Computed values

## barium vanadium nitride BaVN3 [Cmcm]
r2SCAN meta-GGA results
σ_abs/V for a small spherical nanoparticle in water at λ = 400–700 nm: 17 μm²/μm³
σ_abs/V for a small spherical nanoparticle in water at λ = 700–1350 nm: 3.1 μm²/μm³

## rubidium sodium silver arsenide RbNa3Ag2As2 [Pm]
r2SCAN+rVV10 results
E_form: -0.40 eV atom⁻¹

## rubidium barium protactinium selenide RbBaPaSe4 [I4mm]
HSE06 hybrid DFT results
calculated bandgap energy: 1.57 eV

## Nd2(SO4)3 [C2/c]
r2SCAN meta-GGA results
effective mass of electrons: 2.30 m₀

## Ag8GeTe6 [P1]
r2SCAN+rVV10 results
Ag 4d electron count per atom (filled states): 9.9
centroid of the occupied Ag 4d PDOS (E_VBM = 0): -4.25 eV
Ge 4s electron count per atom (filled states): 1.4
centroid of the occupied Ge 4s PDOS (E_VBM = 0): -9.71 eV
Ge 4p electron count per atom (filled states): 2.5
Te 5s electron count per atom (filled states): 1.8

## C12H26Br2N2O2 [P-1]
r2SCAN+rVV10 results
effective mass of electrons: 1.40 m₀

## yttrium platinum boride YPt3B [P2_1/m]
r2SCAN meta-GGA results
distance between the nearest platinum and boron atoms: 2.07 Å
distance between the nearest yttrium and boron atoms: 2.86 Å

## SrCaZn2In2 [P-3m1]
r2SCAN meta-GGA results
Zn 3d electron count per atom (filled states): 10
band center ε_3d − E_F of occupied Zn states: -7.33 eV
In 5s electron count per atom (filled states): 1.6
band center ε_5s − E_F of occupied In states: -5.58 eV
In 5p electron count per atom (filled states): 3.4
band center ε_5p − E_F of occupied In states: -1.76 eV

## Rh2Zn11 intermetallic [I-43m]
r2SCAN meta-GGA results
color coordinate L*: 80
CIELAB a*: 0.00
CIELAB b*: 0.00
C*: 0.00

## La4MnOS6 [P6_3mc]
r2SCAN shifted to the HSE06 gap results
photon energy at which the direct absorption coefficient reaches 1 μm⁻¹: 3.30 eV
calculated onset–gap separation (E_onset − E_gap): 0.15 eV
photon energy at which the direct absorption coefficient reaches 10 μm⁻¹: 4.08 eV
direct absorption coefficient at 589 nm: 0.00 per μm
theoretical maximum power conversion efficiency of a 0.5 μm thick solar cell from direct absorption: 2.1 %

## Zr3FeIr2ZnAl2 [Amm2]
r2SCAN meta-GGA results
partial DOS of Zr 4d states at E_F per eV and Zr atom: 0.71
partial DOS of Fe 3d states at E_F per eV and Fe atom: 1.43
partial DOS of Ir 5d states at E_F per eV and Ir atom: 0.38
partial DOS of Zn 3d states at E_F per eV and Zn atom: 0.014
partial DOS of Al 3p states at E_F per eV and Al atom: 0.36

## C13H19ClO3 [P2_1]
r2SCAN+rVV10 shifted to the HSE06 gap results
photon energy at which the direct absorption coefficient reaches 1 μm⁻¹: 4.94 eV
calculated onset–gap separation (E_onset − E_gap): 0.05 eV
photon energy at which the direct absorption coefficient reaches 10 μm⁻¹: 6.52 eV
direct absorption coefficient at 589 nm: 0.00 per μm
theoretical maximum power conversion efficiency of a 0.5 μm thick solar cell from direct absorption: 0.0 %

## Nb5CrRu4 intermetallic [P4/mmm]
r2SCAN meta-GGA results
total magnetic moment per atom: 0.05 Bohr magnetons per atom

## indium selenide InSe3 [P1]
r2SCAN+rVV10 results
C24: -2.0 GPa
C25: 3.0 GPa
C26: 0.1 GPa
C34: -14.1 GPa
C35: 4.8 GPa
C36: -1.1 GPa

## Lu4NiGa12 [Im-3m]
r2SCAN meta-GGA results
partial DOS of Lu 5d states at E_F per eV and Lu atom: 0.19
partial DOS of Lu 4f states at E_F per eV and Lu atom: 0.002
partial DOS of Ni 3d states at E_F per eV and Ni atom: 0.16
partial DOS of Ga 4s states at E_F per eV and Ga atom: 0.049
partial DOS of Ga 4p states at E_F per eV and Ga atom: 0.095

## La2RhIn6Sn2 intermetallic [P4/mmm]
r2SCAN meta-GGA results
color coordinate L*: 83
CIELAB a*: -1
CIELAB b*: 1
C*: 2